{"formula": "SrLaSi4", "sg": "I-4m2", "xc": "isotropic Eliashberg theory in r2SCAN", "Tc (isotropic Migdal–Eliashberg) [K]": 0.5}
{"formula": "MgZn2S3", "sg": "Cmc21", "xc": "ensemble Monte Carlo (on r2SCAN's valleys corrected by HSE06)", "electron drift velocity reduction from E_peak to 2E_peak [%]": 38, "electron peak velocity v_peak [10⁷ cm/s]": 1.83, "field strength at which the electron drift velocity rises to 90% of its maximum [kV/cm]": 73, "Monte Carlo electron mobility along the field [cm²/Vs]": 400, "field E_peak of maximum electron drift velocity [kV/cm]": 95, "ensemble-averaged electron energy at a field strength of 100 kV/cm [eV]": 0.365}
{"formula": "Ca2FePdO6", "sg": "P21/c", "xc": "r2SCAN+U", "largest site-resolved magnetic moment [Bohr magnetons]": 3.57, "μ0M [T]": 0.00, "unsigned degree of spin polarisation at EF [%]": 0.00, "energy by which FM order is favored over the best competing order [meV per magnetic atom]": -47}
{"formula": "Cu4ZrTe4", "sg": "I-42m", "xc": "r²SCAN", "calculated density [g/cm^3]": 6.36, "energy relative to competing phases [meV/atom]": 41, "E_coh [eV/atom]": 3.76}
{"formula": "Y4AuTe3", "sg": "R-3m", "case": "temperature: 300, mass of: Au, mass: 127.6", "xc": "Boltzmann equation in r2SCAN+rVV10, with Au's mass set to 127.6", "remark": "without scattering by electrons; metallic, and in good metals electrons carry most of the heat; the lattice part leaves out scattering by electrons, so may be too high", "Tr(κph)/3 at T = 300 K from the phonon Boltzmann equation at the r2SCAN level, with one atomic species assigned a different mass [W/(m·K)]": 5.76, "lattice thermal conductivity along the most conductive direction at 300 K (BTE, r2SCAN, atomic mass of one element changed) [W/(m·K)]": 6.31, "lattice thermal conductivity along the least conductive direction at 300 K (BTE, r2SCAN, one element's atomic mass modified) [W/(m·K)]": 5.49, "κ_lat anisotropy ratio (max/min) at 300 K from the r2SCAN phonon BTE with mass substitution on a single element": 1.15, "orientationally averaged lattice thermal conductivity κl at 300 K with monoisotopic elements and mass substitution on one species (Peierls–Boltzmann equation, r2SCAN) [W/(m·K)]": 5.80, "κph,a (300 K, r2SCAN BTE, modified mass for one atomic species) [W/(m·K)]": 5.49}
{"formula": "CsNbOBr4", "sg": "C2", "xc": "G0W0@r2SCAN", "onset of fast impact ionization (II) by conduction electrons in one-shot GW [eV]": 9.11, "calculated G0W0 quasiparticle gap used in the ionisation rate calculation [eV]": 4.31, "G0W0 onset energy for rapid impact ionization by hot holes [eV]": 13.4, "G0W0 quasiparticle lifetime of electrons 15 eV above the conduction band minimum [fs]": 1.82}
{"formula": "TiSn2O4", "sg": "P42/mbc", "xc": "r²SCAN", "static relative permittivity": 94.7}
{"formula": "PZT 75/25", "sg": "Pm", "xc": "HSE06", "high-frequency dielectric constant": 5.24, "frequency of the lowest Γ-point optical mode [cm⁻¹]": 30, "top of the phonon spectrum at Γ with the LO–TO correction applied [cm⁻¹]": 781}
{"formula": "NiTi2O5", "sg": "C2/c", "xc": "r2SCAN+U", "bulk modulus [GPa]": 193}
{"formula": "Ti2GaSi3(001) slab", "sg": "C2", "xc": "r²SCAN", "E_surf [J/m^2]": 1.66}
{"formula": "Sc5O7", "sg": "C2/m", "xc": "r²SCAN", "ħω_p (r²SCAN) [eV]": 2.48, "300 K resistivity of 8-nm-wide square nanowires calculated with the r²SCAN functional [uOhm cm]": 42.7, "phonon-limited electrical resistivity at 77 K from the Ziman formula [uOhm cm]": 2.86, "Drude momentum relaxation time at T = 300 K calculated with r²SCAN [fs]": 14.2, "temperature coefficient of resistivity (TCR) due to electron-phonon scattering at 300 K, calculated with r2SCAN [% per K]": 0.480, "ρ_max/ρ_min over crystal directions in r2SCAN": 6.27}
{"formula": "lithium chromium diphosphate", "sg": "C2", "xc": "r2SCAN+U", "remark": "without LO-TO splitting", "highest-frequency Γ mode without LO–TO splitting [cm⁻¹]": 1148}